Computed values

rock-salt lead sulfide(001), film thickness 11.7 Å by DFT (LDA) => surface energy 0.30 J/m2
rhombohedral BiInSe₃ (R3m, #160), freestanding sheet, 3 ML by PBE+D3(BJ) => direction-averaged hole mass m_h (harmonic mean) 0.549 mₑ
AuIn₂, (111)-oriented film, approximately 11 Å thick, with Si on the outermost In sites by DFT-PBEsol => work function φ 4.81 eV
trigonal Ga₅AlAs₆ (P3m1, #156), neutral arsenic-on-gallium antisite (As_{Ga}) (site 3 of 5), 36-atom simulation cell by DFT-PBEsol => mean radial shift ⟨Δr⟩ of the defect's first neighbours (negative if inward) 0.125 Å, maximum host-atom displacement Δr_max 0.157 Å